Computed values

formula	space group	system	functional	remark	result
MgHg3S4	R3m	+1.5% biaxial strain in the (11-20) plane	DFT (r2SCAN)	-	strain perpendicular to the (11-20) plane -1.537 %
TiIr2Al	Fm-3m	-	DFT-LDA	-	mean atomic volume 13.8 A^3/atom
KAg2AsO4	I222	-	MACE-MPA-0 (machine-learned potential)	-	formation energy per atom -1.14 eV atom⁻¹
Ag5Li3	P4/mmm	+1% biaxial strain in the (110) plane	DFT (r2SCAN)	-	length of lattice vector a 2.893 Å; c-axis lattice parameter 16.90 Å; ρ 6.577 g/cc; average nearest-neighbor distance 2.829 Å; shortest bond length from Ag to its first coordination sphere 2.764 Å; longest Ag bond length in the first coordination shell 2.936 Å
ScCu2O4	I41/a	at the lattice parameters of GdCu2O4	MACE-MPA-0 (machine-learned potential)	-	isotropic shear modulus μ (Hill approximation) 29.20 GPa; modulus of elasticity (Hill average) 79.14 GPa; C11 157.7 GPa; C12 68.13 GPa; C13 52.48 GPa; C33 159.3 GPa
Zr8FeCoZn2	I4/mmm	-	PET-OMat-S (machine-learned potential)	-	formation energy per atom -0.17 eV atom⁻¹
Al2Ti2O7	C2/c	-	SevenNet-l3i5 (machine-learned potential)	doubtful: it relaxed to a cell whose proportions differ from the given one's by over 8%	minimum optical phonon frequency ω_min at the Γ point (imaginary modes negative) 63.29 cm-1
TaCo3	R-3m	-	PBEsol+DMFT	-	largest long-lived d-shell local moment in the paramagnetic state 0.248 Bohr magnetons; max. instantaneous d moment 1.446 Bohr magnetons; m*/m_band 1.504
Pb4Cd2TeSSe4	C2	(100)-plane biaxial strain: -1.6%	hybrid DFT (HSE06)	-	calculated direct gap Eg,dir 0.974 eV
BaCaAl2O5	Cm	-	hybrid DFT (HSE06)	-	calculated bandgap 4.49 eV
CdSnZn2O4	P2/m	-	DFT (PBEsol)	-	formation energy per atom -1.08 eV atom⁻¹
Ir2NiCuAl6	Amm2	under an applied pressure of 5 GPa	WC	-	density of states within about 0.2 eV of the Fermi energy 0.329 states/eV per atom
Ag3CuRu2	Amm2	(001)-plane biaxial strain: +1.5%	DFT (r2SCAN)	-	density of states within about 0.2 eV of the Fermi energy 0.639 states/eV per atom; spin polarization near EF -51.91 %; largest on-site spin moment 1.878 Bohr magnetons; strain energy 4.862 meV/atom; average of the two in-plane principal stresses (tension taken as positive) 3.394 GPa
AuVF6	R-3	on the lattice of AgVF6	PET-MAD-S 1.6+D3(BJ) (machine-learned potential)	-	C11 38.27 GPa; C12 34.70 GPa; C13 23.89 GPa; C33 27.14 GPa; C44 -17.30 GPa
ZrVS2Se2	P-3m1	(0001)-plane biaxial strain: -1%	rev-vdW-DF2	-	strain perpendicular to the (0001) plane 0.427 %
TiV15	Pm-3m	-	hybrid DFT (HSE06)	-	formation energy per atom 0.03 eV atom⁻¹